Calculated properties

[PET-MAD-S 1.6 (machine-learned potential)] TiRu3Al2 in Cmmm, orthorhombic: lowest optical phonon frequency at Γ (imaginary shown as negative) = 138.2 cm-1
[PET-OMAD-S+D3(BJ) (machine-learned potential)] SbTeCl in P3m1, sheet, 1 layer: cleavage energy = 0.46 J m⁻²